Simulation summary

DFT (r2SCAN) run on CsCl-type TlBr finished: dimensionless Fröhlich parameter α (electrons) = 2.48, large electron polaron binding energy = 34.6 meV, phonon-renormalised electron mass (Fröhlich polaron) = 0.362 m0, hole Fröhlich coupling constant α = 3.40, Fröhlich polaron binding energy for holes = 48.1 meV, hole large-polaron effective mass = 0.878 m0
DFT (r2SCAN) run on Li₂TiO₃ in C2/m, no. 12 finished: dimensionless Fröhlich parameter α (electrons) = 3.23, large electron polaron binding energy = 302.4 meV, optical dielectric constant entering the Fröhlich polaron model = 4.38, ε_static (polaron model input) = 29.8, mode-averaged longitudinal polar-optical phonon energy = 90 meV